Calculated properties

DFT (r2SCAN) predicts that PuZnPO (space group R-3m) has a conduction-band effective mass of 1.30 m_0.

r2SCAN+U gives Ba2FeV2O9 (space group P21/m) a conduction-band effective mass of 9.20 m_0.